Simulation summary

K₄IrO₄ in I4/m, tetragonal was studied in PW91, where its magnetic moment per atom equals 0.33 μB per atom.

SrPbTi₂O₆ in Fm3̄m, cubic was studied in RPBE, where its compression modulus equals 159 GPa.